When the (101) surface of Ni2TlSe2 in I4/mmm (11.0 Å film) is calculated with r2SCAN meta-GGA (remark: doubtful: it includes the strain energy of another functional's geometry), the surface energy is 0.39 J/m2. When a (11-20) slab of RuLuS2 in R-3m, No. 166 (7.7 Å film) is calculated with DFT (PBE), the surface energy is 0.72 J/m2. We ran DFT-LDA on a neutral In vacancy (site 2 of 2) in epsilon-InSe in P-6m2 (32-atom cell) (remark: doubtful) and found that its net spin moment of the cell is 0.312 μB and its largest spin moment on one atom is 0.031 μB. When a 2D form of BiSbTe3 in Cm, No. 8 (1 layer) is calculated with PBEsol+D3, the hole mass (harmonic mean over directions) is 0.463 m_e. We ran DFT (PBE) on Co2O3 in R-3c and found that its mean electron mass is 3.44 m_e. When ordered Rb0.75Na0.25F in Pm-3m, No. 221 is calculated with DFT (PBEsol), the energy of formation is -2.60 eV/atom. When a (11-20) slab of ordered Ga0.5Al0.5BN2 in P3m1, No. 156 (4.3 Å film) is calculated with optB88-vdW (remark: doubtful: it includes the strain energy of another functional's geometry), the surface energy is 1.42 J/m2. When a neutral copper interstitial (Cu_{i}) in ordered Hf0.5Zr0.5GeO4 in I-4, No. 82 (24-atom cell, from the pure elements) is calculated with DFT (PBE), the defect formation energy is 5.55 eV. We ran DFT (PBEsol) on a (10-10) slab of ThNa2F6 in P-62m, No. 189 (10.4 Å film) and found that its ionization energy is 7.91 eV. We ran r2SCAN meta-GGA on Y2Sc3In3N8 in Pmm2 and found that its mean electronic relative permittivity is 8.511 and its long-wavelength refractive index (mean over directions) is 2.917. When sulfur substituting for phosphorus (S_{P}) in ordered In0.5Al0.5P0.5As0.5 in P3m1, No. 156 (1 in 9) is calculated with DFT (PBEsol) (remark: doubtful: it includes the strain energy of another functional's geometry), the substitution energy is 0.27 eV. We ran DFT (PBEsol) on neutral interstitial boron (B_{i}) in B2NP in R3m, No. 160 (28-atom cell) and found that its theoretical gap between filled and empty levels is 0.000 eV. We ran DFT (PBE) on Ni2Pt3CoFe2 in R3m, No. 160 and found that its density is 13.67 g/cm³, its mean distance to the nearest neighbour is 2.554 Å, its lattice constant a is 2.672 Å, its lattice constant c is 51.46 Å, its mean distance from Co to its 12 nearest neighbours is 2.629 Å and its mean distance from Pt to its 12 nearest neighbours is 2.720 Å. When the (001) surface of CoFe in Imma (4.0 Å film) is calculated with DFT-LDA, the net moment is 2.21 μB/atom. We ran PET-OMat-S (machine-learned potential) on a (110) slab of tetragonal moly disilicide (11.4 Å film) and found that its surface energy is 1.96 J/m2. We ran DFT (PBEsol) on ordered Sn0.375Ge0.375Si0.25 in Fmm2, No. 42 and found that its volume is 26.2 Å³/atom. We ran DFT (PBE) on a neutral vacancy on the antimony sublattice (V_{Sb}) in ordered GaAs0.75Sb0.25 in R3m, No. 160 (32-atom cell) (remark: doubtful) and found that its net spin moment of the cell is 0.472 μB and its largest spin moment on one atom is 0.050 μB. When tin substituting for titanium (Sn_{Ti}) (site 1 of 2) in ordered Zr0.4Ti0.6N in R-3m, No. 166 (1 in 12) is calculated with r2SCAN meta-GGA, the lattice constant a is 3.121 Å, the lattice constant c is 38.04 Å, the mean distance from the doped site to its 6 nearest neighbours is 2.178 Å and the change in volume per atom is 1.706 %. We ran DFT-LDA on a neutral vacancy on the tungsten sublattice (V_{W}) in a sheet of Mo2WS6 (36-atom cell) and found that its ionization energy is 5.79 eV. We ran DFT (PBEsol) on Ag4I3Br in Pm-3m and found that its bulk modulus is 48 GPa. We ran PET-OMat-S (machine-learned potential) on a neutral Ag vacancy in KAgTe in P4/nmm (24-atom cell, from the pure elements) and found that its defect formation energy is 0.36 eV. We ran r2SCAN meta-GGA on a neutral aluminum-on-indium antisite (Al_{In}) (site 4 of 4) in ordered In0.5Al0.5As0.25Sb0.75 in Pm, No. 6 (32-atom cell, from the pure elements) and found that its defect formation energy is -0.18 eV. We ran DFT (PBEsol) on InBiF4 in P21 and found that its hole mass (harmonic mean over directions) is 1.891 m_e. When ordered In0.25Ga0.25Al0.5N in Cm, No. 8 is calculated with DFT (PBE), the theoretical widest gap near the Fermi level is 1.776 eV and the theoretical gap between filled and empty levels is 1.776 eV.